Computed values

crystal; space group; case; theory; film refractive index at 532 nm; film k at 532 nm
Tl2PbZrSe4; C2/c; gap: own, wavelength: 532, pitch: 239, height: 266; r2SCAN, with independent particles; 4.59; 1.07